Formula; Symmetry; Case; Method; Remark; a_iso(¹⁷O) [MHz]; ¹⁷O axial hyperfine parameter b with A∥ = a + 2b [MHz]; Quadrupolar coupling constant χ of oxygen-17 [MHz]; ∫(ρ↑ − ρ↓) dV over the atom's Voronoi cell [electrons]
alpha-quartz SiO2; P3221; vacancy of Si, charge -1, spin 1/2, about C1 symmetry, nucleus: O with 1 O at 1.44 Å and 1 Si at 1.64 Å, 2.62 Å from the atom with the most spin; DD-PBE0 on HSE06 geometries; this charge is never the stable one; -15.4; -4.65; -16.4; 0.024